* fluorinated bixbyite Y2O3(111) slab with 3.1 F_bridge per nm² plus 1.0 adsorbed HF per nm², 1.94 nm^2 surface supercell: r²SCAN+rVV10 (remark: from a provisional projection) average ICOHP of intact back bonds to F and O before modification, for surface Y that bonds to 1 added F -3.64 eV, avg. ICOHP of intact Y–F/Y–O back bonds, after modification, surface Y with 1 added F -3.32 eV